{"compound": "Ti2NbBi", "space_group": "P42/mmc", "method": "GGA-PBEsol", "D_calc [g/cm^3]": 9.04, "formation energy ΔE_cp relative to the most competing phases [meV/atom]": 71, "N(E_F) [per eV per atom]": 1.71}
{"compound": "B2 TiCo", "method": "r2SCAN meta-GGA", "D_calc [g/cm^3]": 6.65, "formation energy ΔE_cp relative to the most competing phases [meV/atom]": -78, "cohesive energy of the solid [eV per atom]": 5.11, "N(E_F) [per eV per atom]": 0.58}
{"compound": "TlYS2", "space_group": "R-3m", "method": "r2SCAN meta-GGA", "D_calc [g/cm^3]": 5.66, "formation energy ΔE_cp relative to the most competing phases [meV/atom]": -35, "cohesive energy of the solid [eV per atom]": 4.76}
{"compound": "Ba₂W₃O₁₀", "space_group": "C2/m", "method": "r2SCAN+rVV10", "D_calc [g/cm^3]": 8.16, "formation energy ΔE_cp relative to the most competing phases [meV/atom]": 29, "cohesive energy of the solid [eV per atom]": 6.57, "N(E_F) [per eV per atom]": 0.05}
{"compound": "RbLiO", "space_group": "Pnma", "method": "r2SCAN meta-GGA", "D_calc [g/cm^3]": 3.56, "formation energy ΔE_cp relative to the most competing phases [meV/atom]": 0, "cohesive energy of the solid [eV per atom]": 3.24}
{"compound": "La2CoO4", "space_group": "P42/ncm", "method": "r2SCAN meta-GGA", "D_calc [g/cm^3]": 6.89, "formation energy ΔE_cp relative to the most competing phases [meV/atom]": 28, "cohesive energy of the solid [eV per atom]": 6.37}
{"compound": "MgB2", "space_group": "I41/amd", "method": "r2SCAN+rVV10", "D_calc [g/cm^3]": 2.73, "formation energy ΔE_cp relative to the most competing phases [meV/atom]": 144, "cohesive energy of the solid [eV per atom]": 4.85, "N(E_F) [per eV per atom]": 0.17, "expt.": "MgB2 (P6/mmm): cohesive energy = 323.3 kcal/mol, or 4.673 eV per atom (derived from formation enthalpy at 298 K); MgB2 (hexagonal, P6/mmm): density = 2.57 g/cm³ (298 K)"}
{"compound": "B33 HfPt", "method": "r2SCAN meta-GGA", "D_calc [g/cm^3]": 16.63, "formation energy ΔE_cp relative to the most competing phases [meV/atom]": -139, "cohesive energy of the solid [eV per atom]": 7.24, "N(E_F) [per eV per atom]": 0.40}
{"compound": "Ba₃SrCa₂W₂O₁₂", "space_group": "P1", "method": "r2SCAN+rVV10", "D_calc [g/cm^3]": 6.55, "formation energy ΔE_cp relative to the most competing phases [meV/atom]": 8, "cohesive energy of the solid [eV per atom]": 6.33}
{"compound": "In3CrO6", "space_group": "R-3", "method": "r2SCAN+U", "D_calc [g/cm^3]": 6.68}
{"compound": "zircon-type HfSiO₄", "method": "r2SCAN+rVV10", "D_calc [g/cm^3]": 7.01, "formation energy ΔE_cp relative to the most competing phases [meV/atom]": -52, "cohesive energy of the solid [eV per atom]": 7.33, "expt.": "density = 7 g/cm³ (hafnon, zircon type)"}
{"compound": "La4P3S", "space_group": "Cmmm", "method": "r2SCAN meta-GGA", "D_calc [g/cm^3]": 5.17, "formation energy ΔE_cp relative to the most competing phases [meV/atom]": 2, "cohesive energy of the solid [eV per atom]": 5.63, "N(E_F) [per eV per atom]": 0.25}
{"compound": "DyTh3Pd12", "space_group": "P-3m1", "method": "r2SCAN meta-GGA", "D_calc [g/cm^3]": 12.26, "formation energy ΔE_cp relative to the most competing phases [meV/atom]": -7, "N(E_F) [per eV per atom]": 0.14}
{"compound": "Sr5TaN5", "space_group": "Pbcm", "method": "r2SCAN meta-GGA", "D_calc [g/cm^3]": 5.44, "formation energy ΔE_cp relative to the most competing phases [meV/atom]": -84, "cohesive energy of the solid [eV per atom]": 4.85}
{"compound": "KAgSe", "space_group": "P4/nmm", "method": "r2SCAN meta-GGA", "D_calc [g/cm^3]": 4.80, "formation energy ΔE_cp relative to the most competing phases [meV/atom]": 19, "cohesive energy of the solid [eV per atom]": 2.89, "expt.": "density = 4.84 g/cm³ (PbFCl type, X-ray density, X-ray diffraction)"}
{"compound": "Sc₅GeTe₅", "space_group": "C2/m", "method": "r2SCAN meta-GGA", "D_calc [g/cm^3]": 5.31, "formation energy ΔE_cp relative to the most competing phases [meV/atom]": 20, "cohesive energy of the solid [eV per atom]": 4.56, "N(E_F) [per eV per atom]": 0.28}
{"compound": "Cs₂SnTe₂Se", "space_group": "C2/m", "method": "r2SCAN+rVV10", "D_calc [g/cm^3]": 4.50, "formation energy ΔE_cp relative to the most competing phases [meV/atom]": 4, "cohesive energy of the solid [eV per atom]": 3.08}
{"compound": "Fe", "space_group": "Im-3m", "system": "NM calculation", "method": "r2SCAN meta-GGA", "D_calc [g/cm^3]": 9.14, "cohesive energy of the solid [eV per atom]": 3.61, "N(E_F) [per eV per atom]": 2.646, "expt.": "Fe (Im-3m): cohesive energy = 416.3 kJ/mol (enthalpy of atomisation); Fe (α (bcc), Im-3m): density = 7.86 g/cm³"}
{"compound": "La₄TaN₅", "space_group": "I4/m", "method": "r2SCAN meta-GGA", "D_calc [g/cm^3]": 8.19, "formation energy ΔE_cp relative to the most competing phases [meV/atom]": 117, "cohesive energy of the solid [eV per atom]": 6.17, "N(E_F) [per eV per atom]": 0.29}
{"compound": "TiSeCl", "space_group": "Pnma", "method": "r2SCAN+D4", "D_calc [g/cm^3]": 4.05, "formation energy ΔE_cp relative to the most competing phases [meV/atom]": 42, "N(E_F) [per eV per atom]": 0.25}
{"compound": "As₂TeSe₂", "space_group": "C2/m", "method": "r2SCAN+rVV10", "D_calc [g/cm^3]": 5.55, "formation energy ΔE_cp relative to the most competing phases [meV/atom]": 2, "cohesive energy of the solid [eV per atom]": 2.90}
{"compound": "NaFe3Al9", "space_group": "C2/m", "method": "r2SCAN meta-GGA", "D_calc [g/cm^3]": 3.66, "formation energy ΔE_cp relative to the most competing phases [meV/atom]": 60, "cohesive energy of the solid [eV per atom]": 3.79, "N(E_F) [per eV per atom]": 0.44}
{"compound": "LiCaAs", "space_group": "Pnma", "method": "r2SCAN meta-GGA", "D_calc [g/cm^3]": 3.30, "formation energy ΔE_cp relative to the most competing phases [meV/atom]": -81, "cohesive energy of the solid [eV per atom]": 3.41}
{"compound": "ScCu2", "space_group": "I4/mmm", "method": "r2SCAN meta-GGA", "D_calc [g/cm^3]": 6.42, "formation energy ΔE_cp relative to the most competing phases [meV/atom]": -6, "cohesive energy of the solid [eV per atom]": 4.18, "N(E_F) [per eV per atom]": 0.36}
{"compound": "Cu2Al2SeS3", "space_group": "C2", "method": "r2SCAN meta-GGA", "D_calc [g/cm^3]": 3.87, "formation energy ΔE_cp relative to the most competing phases [meV/atom]": 5, "cohesive energy of the solid [eV per atom]": 4.21}
{"compound": "Ca₂CoIn₈", "space_group": "P4/mmm", "method": "r2SCAN meta-GGA", "D_calc [g/cm^3]": 6.78, "formation energy ΔE_cp relative to the most competing phases [meV/atom]": 33, "cohesive energy of the solid [eV per atom]": 2.85, "N(E_F) [per eV per atom]": 0.38}
{"compound": "CsCl-type LaAg", "space_group": "Pm-3m", "method": "r2SCAN meta-GGA", "D_calc [g/cm^3]": 7.37, "formation energy ΔE_cp relative to the most competing phases [meV/atom]": 7, "cohesive energy of the solid [eV per atom]": 3.66, "N(E_F) [per eV per atom]": 0.74}
{"compound": "RuMo₂Se₄", "space_group": "P-1", "method": "r2SCAN+rVV10", "D_calc [g/cm^3]": 6.81, "formation energy ΔE_cp relative to the most competing phases [meV/atom]": -14, "cohesive energy of the solid [eV per atom]": 4.87}
{"compound": "Al₂SbP", "space_group": "I-42d", "method": "r2SCAN+rVV10", "D_calc [g/cm^3]": 3.53, "formation energy ΔE_cp relative to the most competing phases [meV/atom]": 37, "cohesive energy of the solid [eV per atom]": 3.91}
{"compound": "BaLaPb₆", "space_group": "P4/mmm", "method": "r2SCAN meta-GGA", "D_calc [g/cm^3]": 9.94, "formation energy ΔE_cp relative to the most competing phases [meV/atom]": 14, "cohesive energy of the solid [eV per atom]": 3.36, "N(E_F) [per eV per atom]": 0.66}
{"compound": "α-Hf₂O(PO₄)₂", "space_group": "C2/m", "method": "r2SCAN+rVV10", "D_calc [g/cm^3]": 5.61, "formation energy ΔE_cp relative to the most competing phases [meV/atom]": -27, "cohesive energy of the solid [eV per atom]": 6.70}
{"compound": "V₃WAl₂C₂", "space_group": "P3m1", "method": "r2SCAN meta-GGA", "D_calc [g/cm^3]": 7.06, "formation energy ΔE_cp relative to the most competing phases [meV/atom]": 45, "cohesive energy of the solid [eV per atom]": 6.01, "N(E_F) [per eV per atom]": 0.53}